Calculated properties

Calculations on gaseous VEt3(OH) (name: triethyl(hydroxo)vanadium) with G0W0@ωB97X-D3(BJ)//ωB97X-D3(BJ) (remark: not checked against measurements) yield a binding energy of the occupied level numbered 13 from the HOMO, degenerate sets counted once of 14.3 eV, a binding energy of the occupied level numbered 14 from the HOMO, degenerate sets counted once of 14.7 eV, a binding energy of the occupied level numbered 15 from the HOMO, degenerate sets counted once of 15.3 eV, a binding energy of the occupied level numbered 16 from the HOMO, degenerate sets counted once of 16.3 eV, a binding energy of the occupied level numbered 17 from the HOMO, degenerate sets counted once of 19.8 eV and a binding energy of the occupied level numbered 18 from the HOMO, degenerate sets counted once of 23.6 eV.
With r2SCAN on r2SCAN+rVV10 geometries, we obtain for a surface Hf atom (bonded to 6 O, and to N of the adsorbate; 1.8 Å below the adsorbate-free surface's top heavy atom) beside intact adsorbed SiH3(NMe2) on hydroxylated monoclinic HfO2(-111), with 2.3 terminal OH and 2.3 bridging OH per nm² (coverage 0.76 per nm²) a Bader charge on Hf in the ground state of 2.65 e and a Q_Bader of Hf (final state, incl. core-hole charge) of 2.77 e.
With HSE06, we obtain for an Ag interstitial defect (Ag_i) in sphalerite ZnTe (remark: the guest may have taken a host atom's site) a d_NN(Ag–Te) at q = -1 of 2.65 Å.
Calculations on an O vacancy with added H near the interface of amorphous HfO2 on amorphous SiO2 (5.5 Å into the amorphous HfO2 from interface 1) with r2SCAN (remark: one site in one model; the passivant doesn't stay bonded at the defect; this method missed its lab check) yield an O-H bond length, charge state +3 of 1.020 Å, a harmonic ν(O-H) at charge state +3 of 2608 cm-1, a fundamental O-H stretch frequency (anharmonic), charge state +3 of 2014 cm-1, an O-D stretch frequency in the harmonic approximation, charge state +3 of 1898 cm-1 and an anharmonic O-D stretch wavenumber at charge state +3 of 1581 cm-1.
Calculations on a defect pair of an As-on-Ga antisite and a Be-for-Ga substitution (As_Ga–Be_Ga) in zinc blende GaAs (charge +1, Cs symmetry, local vibrational mode: the 3rd highest of 3) with PBEsol at r2SCAN's lattice yield a harmonic vibrational frequency (64-site supercell, single k-point) of 417 cm-1.
Calculations on Si2H6* decomposition to 2 SiH3* over silicon-terminated HfSi(210) (axis convention b < c < a) with rev-vdW-DF2 (remark: this method missed its lab check) yield an apparent activation barrier, referenced to the gas-phase reactant of -1.45 eV.
With optB86b-vdW on r2SCAN geometries, we obtain for Re diffusion by exchange with a vacancy in TiSi2 [No. 63] (replacing titanium, paired with a titanium vacancy, with a < c < b) (remark: not checked against measurements) a binding energy of the solute–vacancy pair (positive values mean binding) of 0.32 eV.
Calculations on a C atom (bonded to 3 H and Al; one of 3 alike) of intact adsorbed AlMe3 on TiN(111) with a complete NH monolayer at the would-be N positions (surface concentration Γ = 1.08 nm⁻²) with PBEsol ΔSCF on r2SCAN+rVV10 geometries (remark: not checked against measurements; an idealized termination; the hole is probably overscreened in this small cell) yield a ΔBE(C 1s) vs. C bonded to 3 H and Al in AlMe3(g) (adsorbate-free surface work function added) of -3.25 eV.
Calculations on a Ga atom (with a share of the trapped electrons; neighbours O at 1.88, 1.88 and 2.07 Å; nearest metal In at 2.72 Å; 1.45 Å from the defect) at an O vacancy (charge 0; the missing O was bonded to 2 In and 1 Ga; nearest metals Ga at 1.5 Å, In at 2.4 Å, In at 2.5 Å, Zn at 2.9 Å and Ga at 2.9 Å) in amorphous In-Ga-Zn-O (In:Ga:Zn = 2:3:1) with r2SCAN ΔSCF (remark: not checked against measurements; a learned potential made the glass) yield a Ga 2p core-level binding energy shift relative to the Ga average in the defect-free film of -0.61 eV.
Calculations on Pd on Ti's site next to a vacancy of Ti in α-Ti [P63/mmc] (in the lowest form on its migration path) with r2SCAN (remark: a rival form or path lies close; the same calculation in PBEsol missed its lab check) yield a lowest eigenvalue of the elastic dipole tensor (positive for lattice expansion) of -8.9 eV, a P_2, elastic dipole tensor eigenvalue with P_1 ≤ P_2 ≤ P_3 (positive for expansion) of -6.9 eV and an elastic dipole tensor, max. principal value (> 0 for expansion) of -5.1 eV.
With transition-state theory on r2SCAN+rVV10, we obtain for the reaction Si-O + HBr → Si-Br + H-O of one molecule with one Si-O bond in amorphous Hf2Si2O5N2 (at one 1.67 Å bond picked as typical, with the attacked Si bonded to 2 O and 2 N, and the leaving O to 2 Si at an angle of 129° to the bond) (remark: not checked against measurements; a learned potential made the glass; other bonds change too; may be several orders of magnitude too high; the search is unsure in glasses with a metal; the highest of 2 saddles; no tunnelling or back reaction) a base-10 logarithm of the per-bond reaction rate in s⁻¹ under equilibrium with the gas phase (p = 1 bar, T = 25 °C) of -30.4.
With r2SCAN ΔSCF on r2SCAN+rVV10 geometries, we obtain for a C atom (in C3H9Si; bonded to 3 H and Si; one of 3 alike) of the adsorbed product of the step SiMe3(NMe2) → SiMe3* + NMe2* on clean β-Ga2O3(010) surface (surface concentration Γ = 0.73 nm⁻²) (remark: not checked against measurements; the surface is metastable, as it has a lower form; the product may have lower forms) a XPS chemical shift of C 1s with respect to C bonded to 3 H and one Si in gaseous (dimethylamino)trimethylsilane of 0.25 eV.
Calculations on Ge on La's site next to N on O's site in hexagonal La2O3 [P-3m1] (charge +1, spin 1/2, on the O site with 4 La at a mean 2.39 Å, about C1 symmetry, nucleus: La with 6 O at 2.36 to 2.69 Å and 1 N at 2.73 Å, 2.73 Å from the atom with the most spin) with DD-PBE0 on HSE06 geometries (remark: this charge is never the stable one) yield an atomic spin population (Voronoi partitioning) of 0.015 electrons.
Calculations on Au on In's site in zinc-blende InP [F-43m] (charge +1, spin 3/2, about Td symmetry, nucleus: P with 4 In at 2.56 to 2.57 Å, 6.42 Å from the atom with the most spin, mean of 12 alike) with PBEsol on HSE06 geometries (remark: the ground state is unsure; a mean over unlike nuclei or directions; not a gapped ground state in this method; the isotropic part lacks core polarization; in a test radical the isotropic part was over 25% off the all-electron value) yield a ³¹P Fermi contact hyperfine constant of 7.67 MHz and an axial hyperfine parameter b of phosphorus-31 (with A∥ = a + 2b) of 4.12 MHz.
Calculations on the reaction Ru(C6H6)(chd)(g) + 3/2 HCHO(g) → Ru(s) + C6H6(g) + 3 C2H2(g) + 3/2 CO(g) + 5/2 H2(g) (chd: 1,3-cyclohexadiene) with CCSD(T) with measured sublimation enthalpies yield a reaction enthalpy at 298 K of 5.40 eV.
Calculations on interstitial Fe inside the layer in free-standing monolayer InSe with HSE06 (remark: the same atoms are lower as another defect; a hybrid suits the metal reservoir poorly; not checked against measurements) yield a formation energy of the neutral defect relative to bulk bcc Fe of 2.11 eV.
Calculations on a Re-for-Si substitution (Re_Si) in 4H-SiC [No. 186] (4H polytype, charge 0, spin 1/2, on the hexagonal site of Si, about Cs symmetry, nucleus: C with 3 Si at 1.86 to 1.87 Å and 1 Re at 2.01 Å, 2.01 Å from the atom with the most spin) with HSE06 (remark: a mean over unlike nuclei or directions) yield a principal ¹³C hyperfine coupling constant of smallest magnitude of -5.90 MHz, a middle principal component of the carbon-13 HFC tensor (ordered by magnitude) of -14.3 MHz, a ¹³C hyperfine principal value A_zz (largest in magnitude) of -14.6 MHz and a core-polarization correction to the ¹³C Fermi-contact hyperfine coupling of -1.10 MHz.
With PBEsol, we obtain for Ru on the Sc site at the coincidence interface between Al3Sc(111) and N-terminated TiN(111) (one impurity atom per 0.87 nm², near-coincidence match of 1:4 surface cells, in-plane rotation 0°, misfit accommodated by straining TiN -3.4% and -3.4%) (remark: the same calculation in r2SCAN missed its lab check; an idealized interface, with no sites tried inside the TiN; the conductor would break within itself first) a free-surface minus interface segregation energy per solute atom (Rice-Wang, negative = embrittling), with the solute on the Al3Sc fracture surface of -0.80 eV.
With PBEsol ΔSCF on r2SCAN geometries, we obtain for a W atom (bonded to 8 W at 2.51 to 3.32 Å and 2 Hf at 3.04 to 3.53 Å; 2.0 Å from the defect's centre; in the electrode's outer plane that the polarization points towards) at an O vacancy (2.0 Å into the orthorhombic Hf0.5Zr0.5O2 from the electrode's outer plane that the polarization points towards) in a stack of orthorhombic Hf0.5Zr0.5O2 capacitor with W(001) electrodes (remark: atoms' shifts narrowly missed their lab check; one small model of the interface) a Fermi-level-referenced W 4f7/2 binding energy (calibrated with one measured line) of 30.76 eV, a W 4f binding energy shift with respect to the average peak position within the electrode without the defect of -0.27 eV, an initial-state (IS) core-level shift ΔE_IS of W 4f, with the mean binding energy inside the electrode of the defect-free system taken as zero of -0.10 eV and a core-hole relaxation part of the W 4f chemical shift with respect to the average line inside the electrode in the pristine structure of -0.17 eV.
Calculations on the reaction O-AlMe(OiPr)* + N2H4 → O-Al(OiPr)(NHNH2)* + CH4 (co-reactant's ligand exchange; following O-H* + AlMe2(OiPr) → O-AlMe(OiPr)* + CH4; the grafted Al is bonded to one O and one OH of the surface) on (101)-oriented alpha-cristobalite SiO2 with a silanol number of 4.9 OH/nm2 (all single silanols) (1.63 nm² surface cell) with HSE06-D3(BJ)//r2SCAN+rVV10 with a CCSD(T) cluster correction (remark: not checked against measurements) yield a net energy change from isolated reactants to isolated products of -0.71 eV, a ΔE_rxn from separated reactants to products still adsorbed on the surface of -0.88 eV and a desorption energy E_des of the gaseous product of 0.17 eV.
Calculations on the reaction Si-C + CH3OH → Si-OCH3 + H-C of one molecule with one Si-C bond in amorphous SiOCN (hydrogen content 11 at.%, cell composition Si40O40N18C10H14) (at one 1.98 Å Si–C bond chosen for both a low-energy transition state and a low-energy product, with the attacked Si bonded to 2 O, 1 N and 1 C and the leaving C bonded to 2 H and 2 Si at 97°, 109° and 140° to the bond) with rev-vdW-DF2 on r2SCAN+rVV10 geometries (remark: not checked against measurements; the glass is a bond-switching model) yield an encounter complex energy relative to the infinitely separated molecule and glass of 0.51 eV.
With r2SCAN with HSE06 band edges + a polaron self-interaction correction, we obtain for a Sc-for-Ge substitution (Sc_Ge) in alpha-quartz GeO2 (remark: this method missed its lab check on levels) a ZPL energy for electron capture by the 0 charge state of 3.22 eV, a relaxation energy E_rel (electron capture, initial charge 0) of 1.52 eV, a ⟨ħω⟩ (e⁻ capture, initial q = 0) of 51 meV, a Huang–Rhys factor S (lower bound, electron capture, q = 0) of 29.7, a classical ΔE_b for nonradiative electron capture at charge 0 of 0.48 eV and a spectral width of the emission at T = 300 K (e⁻ capture, initial q = 0) of 0.75 eV.
Calculations on Be on Ga's site next to a vacancy of N in wurtzite GaN [P63mc] (charge +1, spin 1/2, about C3v symmetry, nucleus: Ga with 3 N at 1.90 to 1.91 Å, with the most spin, mean of 3 alike) with HSE06 (remark: this charge is never the stable one) yield a C_Q(⁶⁹Ga) of 77.0 MHz, an electric field gradient asymmetry parameter of 0.05, an atomic spin population (Voronoi partitioning) of 0.194 electrons, a s contribution to the site's PAW-sphere spin magnetisation of 0.010 electrons, a p-projected spin magnetization within the atom's PAW sphere of 0.051 electrons and an integrated d spin density inside the atomic PAW sphere of 0.008 electrons.
Calculations on a defect pair of a Mg-for-Al substitution and an Al vacancy defect (Mg_Al–v_Al) in 2H-AlN (total spin moment of 2 μB in the -2 charge state and 1 μB in the -3 charge state) with DD-r2SCAN (remark: the pair isn't bound at some charges; such values missed their lab check) yield a vertical optical emission energy, conduction band to defect, charge -2 before capture of 2.33 eV, a vertical photoionization energy for electron emission from charge state -3 of 4.00 eV, an E_em^vert (h⁺ capture, initial q = -3) of 2.65 eV and a vertical optical transition energy for hole ionization at q = -2 of 4.32 eV.